formula  symmetry  case  theory  remark  result
La4Bi3Te  I4/mmm  Ge substituting for Bi (site 1 of 2), 1 in 12  DFT-r2SCAN  -  density of states within about 0.4 eV of the Fermi level 0.294 states/eV per atom
Zr5S4  #87  -  DFT-r2SCAN  doubtful: the average over energy may be far from the value at the Fermi level itself, and can even change the other way  density of states within about 0.4 eV of the Fermi level 0.627 states/eV per atom
Sc2Pt4AlSi3  #115  germanium substituting for silicon (8-fold site), substituted fraction x = 1/12  MS1  -  density of states within about 0.4 eV of the Fermi level 0.495 states/eV per atom
Cu3AsSSe3  #8  bismuth substituting for arsenic, substituted fraction x = 1/4  DFT-PBEsol  -  density of states within about 0.4 eV of the Fermi level 0.442 states/eV per atom
La6CuSe5  #12  -  WC  -  density of states within about 0.4 eV of the Fermi level 0.663 states/eV per atom
Au12CuIn3  #38  neutral antisite indium on the gold sublattice (site 3 of 7), 32 atoms per supercell  r2SCAN+SOC  -  density of states within about 0.4 eV of the Fermi level 0.296 states/eV per atom
YMnCrSi2  I-4m2  Fe substituting for Mn, 1 in 5  DFT-r2SCAN  doubtful  density of states within about 0.4 eV of the Fermi level 0.353 states/eV per atom; spin polarisation near the Fermi level -2.58 %; net spin moment of the cell 3.002 μB; largest spin moment on one atom 3.409 μB
YScPt2  #11  -  OFR2  -  density of states within about 0.4 eV of the Fermi level 0.540 states/eV per atom